DFT results

Compound & Symmetry & System & Theory & Work function [eV] \\
\hline
Ti$_2$WNi & P4/mmm & (110) facet, 4.4 Å slab & TM & 4.4 \\
Fe$_2$Pd$_7$ & Fmmm & (010) facet, 11.3 Å slab & optPBE-vdW & 5.0 \\
V$_7$Pt & I4/mmm & (100) facet, 8.4 Å slab & HSE06 & 4.8 \\
CsCl-type ThSb & - & (110) facet, 13.5 Å slab & r²SCAN+SOC & 3.5 \\
Pt$_7$Sn$_3$ & C2/m & (100) facet, 15.2 Å slab & HSE06 & 4.5 \\
VMo & Pm$\bar{3}$m & (110) facet, 10.7 Å slab & r2SCAN & 4.6 \\
Hf$_2$CSn & R3m & (11$\bar{2}$0) facet, 8.2 Å slab & LDA & 3.9 \\
SrIrNiSb$_2$ & - & thin (100)-oriented layer, ~11 Å thick, indexed on the ordered crystal's axes & PBEsol & 4.0 \\